Calculated properties

Task: estimate the HSE06 result for an O vacancy with added 2 H near the interface of amorphous HfO2 on amorphous SiO2 (2.7 Å into the amorphous HfO2 from interface 1) (remark: one site in one model; the passivant doesn't stay bonded at the defect; this method missed its lab check).
Answer: a_iso (177Hf, atom with the most spin, q = +3) 163.4 MHz

Q: What does HSE06 give for an O vacancy near the interface of HfO2/SiO2 on Si(001) (2.8 Å into the amorphous HfO2 from interface 3, the second interface of SiO2 with HfO2, at a site bonded to 4 Hf) (remark: one site in one model; this method missed its lab check)?
A: The a_iso (177Hf, atom with the most spin, q = +1) is 123.9 MHz.